| Formula | Symmetry | System | Method | Remark | Result |
|---|---|---|---|---|---|
| trigonal Al4Cu2AgIr | P3m1, No. 156 | Al_Ag^{0} center, 32-atom supercell | DFT (r2SCAN) | - | average displacement of first-nearest-neighbor atoms away from the defect site -0.013 Å; maximum change in position of a host atom 0.116 Å |
| trigonal W2Ta2S7Te | P3m1, No. 156 | Va_S^{0} center (site 5 of 7), 36-atom supercell | r2SCAN+D3(BJ) | - | average displacement of first-nearest-neighbor atoms away from the defect site 0.200 Å; maximum change in position of a host atom 0.548 Å |
| Ge13Si | R3 | neutral Ge vacancy (site 5 of 5), 42-atom cell | DFT (r2SCAN) | - | average displacement of first-nearest-neighbor atoms away from the defect site -0.313 Å; maximum change in position of a host atom 0.367 Å |
| tetragonal Mo3Ta | P4/mmm, No. 123 | Va_Mo^{0} center (site 3 of 4), 32-atom supercell | DFT (r2SCAN) | - | average displacement of first-nearest-neighbor atoms away from the defect site -0.019 Å; maximum change in position of a host atom 0.041 Å |
| monoclinic SnHgCu2S2Te2 | C2, No. 5 | Va_Hg^{0} center, 32-atom supercell | DFT (r2SCAN) | - | average displacement of first-nearest-neighbor atoms away from the defect site -0.202 Å; maximum change in position of a host atom 0.350 Å |
| triclinic Zn2Cd5STe6 | P1, No. 1 | S_Te^{0} center (site 1 of 6), 28-atom supercell | DFT (r2SCAN) | - | average displacement of first-nearest-neighbor atoms away from the defect site -0.226 Å; maximum change in position of a host atom 0.257 Å |
| tetragonal Al3Cu3NbTa | P4mm, No. 99 | Al_Nb^{0} center, 32-atom supercell | DFT (r2SCAN) | - | average displacement of first-nearest-neighbor atoms away from the defect site -0.023 Å; maximum change in position of a host atom 0.092 Å |
| hexagonal AlZn3Ag3 | P6_3/m, No. 176 | Al_Zn^{0} center, 28-atom supercell | DFT (r2SCAN) | - | average displacement of first-nearest-neighbor atoms away from the defect site 0.010 Å; maximum change in position of a host atom 0.029 Å |
| HfTi2NbN4 | P4mm | neutral Ti-on-Nb antisite, 32-atom cell | DFT (r2SCAN) | - | average displacement of first-nearest-neighbor atoms away from the defect site -0.051 Å; maximum change in position of a host atom 0.058 Å |
| antifluorite Li2S | - | Va_Li^{0} center, 48-atom supercell | DFT (PBEsol) | - | average displacement of first-nearest-neighbor atoms away from the defect site 0.121 Å; maximum change in position of a host atom 0.165 Å |
| tetragonal Ga3ZnAg4Ca2 | P-4m2, No. 115 | Va_Ag^{0} center (site 3 of 3), 30-atom supercell | DFT (r2SCAN) | - | average displacement of first-nearest-neighbor atoms away from the defect site -0.288 Å; maximum change in position of a host atom 0.363 Å |
| ZrCuAl | P31m | neutral Zr vacancy, 27-atom cell | DFT (r2SCAN) | - | average displacement of first-nearest-neighbor atoms away from the defect site -0.008 Å; maximum change in position of a host atom 0.109 Å |
| BaZnCr2O8 | R-3 | neutral O vacancy (2-fold site), 36-atom cell | hybrid DFT (HSE06) | doubtful: a label or description may not fit the structure that was computed | average displacement of first-nearest-neighbor atoms away from the defect site -0.353 Å |
| Zn2Cr3GaSe8 | R-3m | neutral Ga-on-Cr antisite, 28-atom cell | DFT (r2SCAN) | not the ground state | average displacement of first-nearest-neighbor atoms away from the defect site 0.034 Å; maximum change in position of a host atom 0.036 Å |
| rhombohedral CuNi2PdSc4 | R-3m, No. 166 | Cu_Sc^{0} center (next to 3 Cu, 4 Ni and 1 Pd), 32-atom supercell | DFT (r2SCAN) | - | average displacement of first-nearest-neighbor atoms away from the defect site 0.009 Å; maximum change in position of a host atom 0.121 Å |
| monoclinic Al3In2ScN6 | Cm, No. 8 | Al_In^{0} center (site 1 of 2), 36-atom supercell | DFT (r2SCAN) | - | average displacement of first-nearest-neighbor atoms away from the defect site -0.206 Å; maximum change in position of a host atom 0.218 Å |
| tetragonal TlNa2PS4 | I-42m, No. 121 | P_Na^{0} center, 32-atom supercell | DFT (r2SCAN) | - | average displacement of first-nearest-neighbor atoms away from the defect site -0.197 Å; maximum change in position of a host atom 0.954 Å |
| monoclinic Sn5Ge3Si4 | Pm, No. 6 | Va_Sn^{0} center (site 2 of 5), 24-atom supercell | DFT (r2SCAN) | - | average displacement of first-nearest-neighbor atoms away from the defect site -0.263 Å; maximum change in position of a host atom 0.524 Å |
| monoclinic Ga5InP6 | P2, No. 3 | Va_Ga^{0} center (site 1 of 3), 24-atom supercell | DFT (r2SCAN) | - | average displacement of first-nearest-neighbor atoms away from the defect site -0.061 Å; maximum change in position of a host atom 0.109 Å |
| tetragonal TaSiTe | P4/nmm, No. 129 | Si_Te^{0} center, 24-atom supercell | r2SCAN+rVV10 | - | average displacement of first-nearest-neighbor atoms away from the defect site -0.022 Å; maximum change in position of a host atom 0.023 Å |
| tetragonal GaNi2Ti | P4/mmm, No. 123 | Va_Ti^{0} center, 32-atom supercell | DFT (r2SCAN) | - | average displacement of first-nearest-neighbor atoms away from the defect site 0.009 Å; maximum change in position of a host atom 0.127 Å |
| Mg3CdZn3O7 | Cm | neutral Mg vacancy (site 1 of 3), 28-atom cell | DFT (r2SCAN) | - | average displacement of first-nearest-neighbor atoms away from the defect site 0.279 Å; maximum change in position of a host atom 0.418 Å |
| Zr3NbC2N2 | P-6m2 | neutral C vacancy, 32-atom cell | DFT (r2SCAN) | - | average displacement of first-nearest-neighbor atoms away from the defect site 0.022 Å; maximum change in position of a host atom 0.121 Å |
| orthorhombic RuTaSi | Pnma, No. 62 | Va_Ta^{0} center, 24-atom supercell | DFT (r2SCAN) | - | average displacement of first-nearest-neighbor atoms away from the defect site -0.035 Å; maximum change in position of a host atom 0.212 Å |
| tetragonal Ni2HfSi2 | P4/nmm, No. 129 | Va_Ni^{0} center (5-fold site), 40-atom supercell | DFT (r2SCAN) | - | average displacement of first-nearest-neighbor atoms away from the defect site -0.091 Å; maximum change in position of a host atom 0.095 Å |
| rhombohedral Al3GaAs2Sb2 | R3m, No. 160 | Ga_Sb^{0} center (next to 3 Al and 1 Ga), 32-atom supercell | DFT (r2SCAN) | - | average displacement of first-nearest-neighbor atoms away from the defect site -0.115 Å; maximum change in position of a host atom 0.128 Å |
| CdZn3Se2Te2 | R3m | neutral Te-on-Cd antisite, 32-atom cell | hybrid DFT (HSE06) | - | average displacement of first-nearest-neighbor atoms away from the defect site 0.139 Å; maximum change in position of a host atom 0.305 Å |
| HfFeIn5 | Pmmm | neutral Hf vacancy, 28-atom cell | DFT (r2SCAN) | - | average displacement of first-nearest-neighbor atoms away from the defect site -0.051 Å; maximum change in position of a host atom 0.056 Å |
| orthorhombic Al3Ga4P7 | Imm2, No. 44 | P_Al^{0} center (site 1 of 2), 28-atom supercell | DFT (r2SCAN) | - | average displacement of first-nearest-neighbor atoms away from the defect site 0.051 Å; maximum change in position of a host atom 0.062 Å |
| tetragonal Ga3Ag4MgSr2 | P-4m2, No. 115 | Mg_Ga^{0} center (5-fold site), 30-atom supercell | DFT (r2SCAN) | - | average displacement of first-nearest-neighbor atoms away from the defect site 0.153 Å; maximum change in position of a host atom 0.266 Å |
| tetragonal RuZr2Ge2 | P4/mbm, No. 127 | Va_Ru^{0} center, 30-atom supercell | DFT (r2SCAN) | - | average displacement of first-nearest-neighbor atoms away from the defect site -0.030 Å; maximum change in position of a host atom 0.144 Å |
| monoclinic Pt5S2Se6Te2 | Cm, No. 8 | Va_Pt^{0} center (next to 4 Se and 2 Te), 30-atom supercell | r2SCAN+D3(BJ) | - | average displacement of first-nearest-neighbor atoms away from the defect site 0.025 Å; maximum change in position of a host atom 0.162 Å |